BEEF-vdW gives a Zr₂Ta₂Rh(110) slab (space group I4/mmm, #139) (9.4 Å thick film) a mean density of states in a window of roughly ±0.2 eV centred on EF of 0.940 states/eV per atom.

vdW-DF3-opt2 gives neutral antisite indium on the selenium sublattice (In_Se) (3-fold site) in In₅Se₈ (space group I4̄m2, #119) (supercell of 26 atoms, under selenium-rich conditions) (remark: doubtful: it includes the strain energy of another functional's geometry) a formation enthalpy of 0.41 eV.